Calculated properties

Tl6AsPO8 in P3 by DFT (PBEsol) → direction-averaged hole mass m_h (harmonic mean) 1.321 m_0, enthalpy of mixing ΔH_mix from the P63 end members Tl3PO4 and Tl3AsO4 0.080 meV/atom
La2Ni2Sn in P4/mbm, neutral Ni vacancy, 30-atom cell by DFT-LDA → density of states within about 0.4 eV of the Fermi energy 0.755 states/eV per atom
Mg2ZnN2 in C2/m, (100) surface plane, film 18.5 angstroms in thickness by rev-vdW-DF2 → IP 4.5 eV
TiFe2Rh in F-43m, (110) surface plane, film 8.3 angstroms in thickness by SCAN+rVV10 (remark: doubtful) → WF 4.6 eV
ε-tantalum(III) nitride in P-62m, Ru_Ta center (6-fold site), 1 out of 18 by r2SCAN meta-GGA → ΔE_sub 4.3 eV
LaY5Al4 in P4/mmm, (110) surface plane, film 10.0 angstroms in thickness by BEEF-vdW (remark: doubtful: it includes the strain energy of another functional's geometry) → γ_surf 1.1 J m-2
Rh2Pd in P-3m1, neutral V_Pd center, Pd-rich case, periodic cell with 27 atoms by r2SCAN meta-GGA → formation enthalpy 1.3 eV
Zn2GeTe4 in I-42m, (101) surface plane, film 10.6 angstroms in thickness by HSEsol (remark: doubtful: it includes the strain energy of another functional's geometry) → γ_surf 0.3 J m-2